Calculated properties

When the Mo_In–Ga_In center in bixbyite In2O3 (charge +1, spin 1, on the In site with 6 O at a mean 2.18 Å and the In site with 6 O at a mean 2.19 Å, about C1 symmetry, nucleus: In with 6 O at 2.16 to 2.27 Å, 3.38 Å from the atom with the most spin) is calculated with PBEsol on HSE06 geometries (remark: not a gapped ground state in this method; the isotropic part lacks core polarization), the A_iso(¹¹⁵In) is 228 MHz and the anisotropic ¹¹⁵In hyperfine interaction constant b (A∥ = a + 2b) is 1.77 MHz.
We ran r2SCAN+rVV10 on the reaction Si-O + HCl → Si-Cl + H-O of one molecule with one Si-O bond in amorphous Si4O5N2 (at one 1.64 Å bond picked for a low transition state and for a low product, with the attacked Si bonded to 3 O and 1 N, and the leaving O to 2 Si at an angle of 94° to the bond, at the transition state) (remark: a learned potential made the glass) and found that its imaginary vibrational frequency with the remaining glass atoms frozen is 99 1/cm, its distance of the departing oxygen atom from the attacked silicon atom is 1.74 Å, its distance of the molecule's chlorine atom from the attacked silicon atom is 2.80 Å, its distance between the Cl of the molecule and the transferred H is 1.83 Å and its distance d(O–H) between the leaving and transferred atoms is 1.04 Å.
When the gas-phase dissociation MoCpMe(CO) → MoCp(CO) + CH3 is calculated with CCSD(T)//ωB97X-D3(BJ) (remark: not checked against measurements; some of this molecule's thresholds have a large triples correction; a ground state's spin is unsure), the bond cleavage energy at 0 K is 2.40 eV.
We ran r2SCAN+rVV10 on a shorted capacitor of wurtzite AlN (0001) between Ru(0001) electrodes (8 cation planes thick, hcp Ru strained to fit the film, abrupt single-domain model, with 1 N added for each outermost cation at its top interface, polarized away from the top interface, planes counted from the interface that the polarization points away from) (remark: not checked against measurements) and found that its mean QTAIM charge of the cations in cation plane 1 is 2.40 e, its mean QTAIM charge of the cations in cation plane 2 is 2.40 e, its mean QTAIM charge of the cations in cation plane 3 is 2.40 e, its mean QTAIM charge of the cations in cation plane 4 is 2.40 e, its mean QTAIM charge of the cations in cation plane 5 is 2.40 e and its mean QTAIM charge of the cations in cation plane 6 is 2.40 e.
When the reaction O-GaMe2* + OH → O-GaMe(CH2)* + H2O (hydrogen abstraction by a radical; following O-H* + GaMe3 → O-GaMe2* + CH4; the grafted Ga is bonded to one O and one OH of the surface) on α-cristobalite SiO2(101) with a single-silanol surface concentration of 4.9 × 10¹⁴ cm⁻² (1.63 nm² cell) is calculated with r2SCAN+rVV10 (remark: not checked against measurements), the reaction energy with reactants and products at infinite separation is -0.76 eV, the E(adsorbed products before desorption) − E(separated reactants) is -1.02 eV and the desorption energy of the gas-phase product is 0.27 eV.
We ran rev-vdW-DF2 on adsorbed CH3CHI on Rh(111) with preadsorbed I at 5.0 atoms/nm² (1.01 nm² cell) and found that its net adsorbate charge (Bader partitioning of the electron density) is -0.06 e, its work-function difference between the surface with and without the adsorbate is -0.07 eV and its maximum harmonic vibrational wavenumber of the adsorbate is 3015 1/cm.
When substitutional Sc at a site 4.5 Å below the Ti(0001) surface is calculated with RPBE on rescaled rev-vdW-DF2 geometries (remark: the same calculation in rev-vdW-DF2 missed its lab check on pure metals; magnetic, but relaxed without spin), the formation energy of substitutional Sc on the Ti site (referenced to the elemental solids) is 0.24 eV.
We ran HISS on the V_O–Na_Zn center in zincite (ZnO) (net spin 1 μB at charge 0 and 0 μB at charge -1) (remark: one charge is never the lowest (negative U)) and found that its mass-weighted atomic displacement between the relaxed 0 and -1 charge states is 5.49 amu^½ Å and its largest single-atom relaxation between charge states 0 and -1 is 0.41 Å.
When the Ag_i defect in NbB2 (space group P6/mmm) is calculated with RPBE on r2SCAN geometries (remark: not checked against measurements; it pushes an atom of B off its site), the dissolution energy of Ag, referenced to bulk Ag is 9.30 eV.
When the reaction Ni(iPr-dad)2* → Ni(iPr-dad)* + iPr-dad* on Al/Ni-terminated NiAl(110) precovered with 0.6 iPr-dad per nm² (1.64 nm² cell, iPr-dad: 1,4-diisopropyl-1,4-diazabutadiene) is calculated with harmonic transition-state theory on rev-vdW-DF2 (remark: this method missed its lab check on clean surfaces' barriers; the path may rise further; only an estimate, as no saddle converged; may be too fast, as any rise to the separated fragments isn't counted), the base-10 logarithm of the forward reaction rate constant in s⁻¹ at 200 °C is -1.6, the base-10 logarithm of the forward reaction rate constant in s⁻¹ at 300 °C is 0.5 and the base-10 logarithm of the forward reaction rate constant in s⁻¹ at 400 °C is 2.0.
We ran r2SCAN+rVV10 on rescaled PBEsol geometries on manganese as a solute on the (0001) face of Ru (space group P63/mmc) (unreconstructed, with the B step (close-packed, with a triangular microfacet), on the vicinal (01-19) surface with terraces 10.5 Å wide on average, between A and B steps in turn, one Mn per 8.1 Å of step, relative to Mn in place of a top-layer Ru atom in the terrace's middle) (remark: not checked against measurements; a single point with large forces left, so relaxing it would change the energy; relaxed with another moment than this method's; this functional magnetizes the slab) and found that its site energy for substitution of a step-edge Ru atom is -0.19 eV, its site energy of the solute embedded in the lower terrace in place of a top-layer ruthenium atom at the step foot is 0.47 eV, its E_site (solute adatom attached to the step, μ_Ru = E_bulk per atom) is 0.09 eV and its energy of the terrace adatom site, with the extra Ru atom at its bulk chemical potential is 0.66 eV.
We ran rev-vdW-DF2 on a layer of atomic O on the ferromagnetic Ni(111) surface (4.2 O atoms/nm²) (remark: this method missed its lab check on pure metals) and found that its average O adsorption energy referenced to gaseous H2O less H2, negative if exothermic is -0.05 eV.
When gaseous Co(CO)2(NO)(SMe2) (name: dicarbonyl(dimethyl sulfide)(nitrosyl)cobalt) is calculated with binary-encounter-Bethe (BEB) theory on Hartree-Fock orbitals with an ωB97M-V threshold (remark: not checked against measurements; its ionization threshold is unsure; Hartree-Fock's electronic state differs from DFT's, so it's rougher; spin-contaminated), the electron-impact total ionization cross section (TICS) at 50 eV is 16.4 Å², the electron-impact total ionization cross section (TICS) at 70 eV is 18.4 Å², the electron-impact total ionization cross section (TICS) at 100 eV is 18.9 Å², the electron-impact total ionization cross section (TICS) at 200 eV is 16.3 Å², the electron-impact total ionization cross section (TICS) at 500 eV is 10.3 Å² and the electron-impact total ionization cross section (TICS) at 1000 eV is 6.45 Å².
We ran r2SCAN-D4//ωB97X-D3(BJ) on the gas-phase ligand exchange (hfac)Ir(CO)2 + HCl → IrCl(CO)2 + hfacH (Hhfac: hexafluoroacetylacetone (enol), hfac: hexafluoroacetylacetonate) (remark: the same calculation in ωB97M-V missed its lab check on transition metals' reaction enthalpies) and found that its reaction enthalpy ΔH_r (298 K) is 85.1 kJ mol⁻¹.
We ran harmonic transition-state theory on r2SCAN+rVV10//rev-vdW-DF2 on the surface reaction Mo(CH2CHCH2)4_ads → Mo(CH2CHCH2)3(CH2CHCH)_ads + H_ads on Mo(110) with 2.9 × 10¹⁴ cm⁻² of preadsorbed CH2CHCH2 (1.75 nm² cell) (remark: the same calculation in rev-vdW-DF2 missed its lab check on clean surfaces' barriers; the layer rearranges into a higher form than its reference, and a lower one may exist; the search may have missed a lower arrangement of the layer; a lower path may have been missed; any barrier to entering the layer is left out; may be too fast, as any rise to the separated fragments isn't counted) and found that its log10 of the probability of reaction per impinging gas molecule at 300 °C, provided the layer does not block it is 0.0.
We ran LAK on r2SCAN geometries on a Ga atom (bonded to 4 O; 3.20 Å from the defect) at interstitial H (charge +1; as a hydroxyl; nearest metals Ga at 2.5 Å, Ga at 2.5 Å, Ga at 2.8 Å, Ga at 2.9 Å and Ga at 3.2 Å) in amorphous Ga2O3 (remark: such values missed their lab check; a learned potential made the glass; includes a lasting rearrangement of the glass) and found that its C_Q(⁷¹Ga) is -13.6 MHz.
When an O atom (bonded to 1 In, 1 Ga and 1 Zn; 2.50 Å from the defect) at an O vacancy with one H 3.5 Å away (charge -1; as H on metal; the missing O was bonded to 1 In, 1 Ga and 1 Zn; the metals nearest to the vacant site are Zn at 1.7 Å, In at 1.9 Å, In at 2.4 Å, Zn at 3.3 Å and In at 3.4 Å) in amorphous InGaZnO_x (In/Ga/Zn molar ratio 2/1/2) is calculated with r2SCAN (remark: such values missed their lab check; a learned potential made the glass; it may ionize in a larger cell; metals trap two of the electrons, and in HSE06 such forms are almost never as stable as charge +1), the ¹⁷O C_Q is 4.41 MHz and the EFG asymmetry parameter η is 0.45.
When the H_i–S_N center in zincblende BN (charge 0, C3v symmetry, local vibrational mode: the 2nd highest of 2, a bend or wag of H across its bond to B, 2-fold degenerate) is calculated with r2SCAN, the harmonic vibrational frequency is 1909 1/cm, the harmonic vibrational wavenumber (fewer displacements, as in the comparison of functionals) is 1912 1/cm and the harmonic LVM frequency ω after D-for-H substitution at the defect is 1399 1/cm.
When SiH3(NMe2) adsorbed on bare monoclinic WO3(001) (coverage 0.92 per nm², intact) is calculated with rev-vdW-DF2//r2SCAN+rVV10 (remark: not checked against measurements; at best metastable, as a reacted form is lower in r2SCAN+rVV10), the electronic adsorption energy ΔE_ads, exothermic negative is -0.66 eV.
When the V_C–Al_C center in cubic diamond (C) (charge -2, spin 1/2, about C2h symmetry, nucleus: C with 4 C at 1.53 to 1.55 Å, 2.44 Å from the atom with the most spin, mean of 4 alike) is calculated with HSE06, the ¹³C hyperfine tensor eigenvalue with the smallest absolute value is 7.12 MHz, the ¹³C hyperfine principal value A_2 (intermediate in magnitude) is 7.24 MHz, the largest-magnitude principal value of the ¹³C hyperfine tensor is 12.8 MHz and the core-polarization correction to the ¹³C Fermi-contact hyperfine coupling is -1.86 MHz.
We ran r2SCAN-D4//ωB97X-D3(BJ) on the gas-phase dissociation Sn(OEt)4 → Sn(OEt)3 + OEt (remark: not checked against measurements; a structure keeps a stray imaginary mode) and found that its bond cleavage energy at 0 K is 2.86 eV.
When Al on Zr's site next to W on Hf's site in HfZrO4 (space group Pc) (polar orthorhombic phase, Hf and Zr in alternate (001) planes, charge 0, spin 1/2, about C1 symmetry, nucleus: O with 1 W at 1.97 Å, 1 Hf at 2.19 Å and 1 Zr at 2.26 Å, 1.97 Å from the atom with the most spin) is calculated with PBEsol on HSE06 geometries, the ¹⁷O hyperfine coupling (A_xx + A_yy + A_zz)/3 is 2.38 MHz, the anisotropic ¹⁷O hyperfine coupling constant b (A∥ = a + 2b) is -4.84 MHz, the ¹⁷O NQCC is 2.64 MHz and the atomic spin population (Voronoi partitioning) is 0.043 electrons.
We ran PBE0-D3(BJ) on r2SCAN+rVV10 geometries on the reaction Ge-Se + HBr → Ge-Br + H-Se of one molecule with one Ge-Se bond in amorphous GeSe2 (at one 2.39 Å bond picked for a low transition state, with the attacked Ge bonded to 4 Se, and the leaving Se to 2 Ge at an angle of 103° to the bond) (remark: a learned potential made the glass; the highest of 3 saddles; a higher saddle may lie on the way) and found that its calculated Γ-point band gap of the cell at the transition state is 2.55 eV.
We ran DD-PBE0 on interstitial H in amorphous In-Ga-Sn-Zn oxide (In:Ga:Sn:Zn = 2:1:1:2) (145-atom sample no. 4, Fermi level at the conduction band minimum, against ½H2) (remark: a learned potential made the glass; the activation energy is too high, to judge by measurements on In-Ga-Zn oxides) and found that its formation plus migration energy for long-range diffusion, from the lowest-energy site, charge state +1 is 0.40 eV.
We ran RPBE//rev-vdW-DF2 on the reaction of adsorbed cyclo[CCH(O)CH2CH2CHCHCH2CH2] with adsorbed O to adsorbed cyclo[CCH(O)CH2CH2CCHCH2CH2] and OH on Ir(100) and found that its activation barrier with respect to the separately adsorbed reactants is 1.31 eV.
When an O atom (bonded to 2 Ga and 1 Zn; 3.65 Å from the defect) at an O vacancy (charge +2; the missing O was bonded to 2 Ga and 2 Zn; nearest metals Ga at 2.2 Å, Ga at 2.4 Å, Zn at 2.5 Å, Zn at 2.8 Å and Ga at 3.4 Å) in a-GaZnO (Ga:Zn = 5:1) is calculated with r2SCAN (remark: not checked against measurements; a learned potential made the glass; without the cell's charged background, about 0.2 eV higher per unit of positive charge; with the core hole its sign may differ), the O 1s BE shift (initial state only) vs. mean O BE of the defect-free film is 0.15 eV and the O 1s binding energy shift in the initial-state approximation, relative to the same atom without the defect is 0.25 eV.
We ran r2SCAN on As_Ga substitutional defect at a 90° Shockley partial with P core in GaP (space group F-43m) (Burgers vector 1/6⟨112⟩, line along ⟨110⟩, glide plane (111), core structure: glide set, with the double-period reconstruction, one defect per 15.4 Å of line) (remark: this method missed its lab check in Si) and found that its E_b to the dislocation (q = 0, E_b > 0 attractive) is 1.31 eV.
When a Zn atom (bonded to 4 O; 3.01 Å from the defect) at an O vacancy with one H 4.0 Å away (charge +1; as H on metal; the missing O was bonded to 1 In and 2 Zn; the metals nearest to the vacant site are Zn at 1.8 Å, In at 2.2 Å, Zn at 2.3 Å, In at 2.8 Å and Ga at 3.1 Å) in amorphous InGaZnO4 (cooled at 270 K/ps) is calculated with HSE06 on r2SCAN geometries (remark: such values missed their lab check; a learned potential made the glass; includes a lasting rearrangement of the glass), the electric quadrupole interaction constant C_Q(⁶⁷Zn) is 23.2 MHz.
When an O atom (bonded to 1 In, 1 Ga and 2 Zn; 2.65 Å from the defect) at an O vacancy (charge 0; the missing O was bonded to 2 In and 2 Zn; nearest metals Zn at 1.5 Å, In at 1.9 Å, In at 2.0 Å, Zn at 2.9 Å and Zn at 3.5 Å) in amorphous InGaZnO_x (In/Ga/Zn molar ratio 5/1/3) is calculated with HSE06 on r2SCAN geometries (remark: such values missed their lab check; a learned potential made the glass; the structure isn't a minimum in HSE06), the ¹⁷O C_Q is 1.77 MHz.
We ran r2SCAN on RuSi (space group Pm-3m) (in compression along [100], other stresses relaxed) and found that its lateral strain normal to both the load axis and [010] at 0.8% axial compression is 0.2 %, its lateral strain normal to both the load axis and [010] at 2% axial compression is 0.4 %, its lateral strain normal to both the load axis and [010] at 4% axial compression is 0.9 %, its lateral strain normal to both the load axis and [010] at 6% axial compression is 1.4 %, its lateral strain normal to both the load axis and [010] at 8% axial compression is 1.9 % and its lateral strain normal to both the load axis and [010] at 10% axial compression is 2.5 %.
When Si–H bond cleavage by water, assisted by aqueous H3PO4, in Si(SiH3)2F-H (a cluster model of Si) (3 further explicit waters, etchant at 1 mol/L, associative path) is calculated with r2SCAN-D4/SMD//B3LYP-D4 (remark: this method missed its lab check; the change with temperature is unreliable), the log₁₀(k_TST/s⁻¹) per bond (80 °C, [etchant] = 1 M) is -0.6 and the log₁₀(k_TST/s⁻¹) per bond (160 °C, [etchant] = 1 M) is 0.0.
We ran r2SCAN ΔSCF on r2SCAN+rVV10 geometries on a Cl atom (bonded to Nb; Cl-Nb 2.32 Å; one of 2 alike) of intact adsorbed NbCl5 on (-111)-oriented monoclinic HfO2 after surface hydroxylation (2.3 × 10¹⁴ terminal and 2.3 × 10¹⁴ bridging OH groups/cm²) (coverage 0.76 per nm²) (remark: its lab check passed, but had no case like this; a bond of the surface opens) and found that its Cl 2p3/2 binding energy (referenced to the vacuum level of the adsorbate-free surface, calibrated to one measured line) is 204.00 eV.